Simulation summary

Crystal & Space group & Theory & Remark & Formation energy [eV/atom] \\
\hline
Zn$_5$SnSeTe$_5$ & Cm & PET-OMAD-S (machine-learned potential) & - & -0.3 \\
C$_{50}$H$_{48}$N$_6$S$_2$ & P-1 & HSE06+D3(BJ) & doubtful: it includes the strain energy of another functional's geometry & 0.0 \\
MgZn3Se4 & P3m1 & PET-OMat-S (machine-learned potential) & - & -0.8 \\
TlICl$_6$ & R-3m & SevenNet-l3i5 (machine-learned potential) & - & -0.4 \\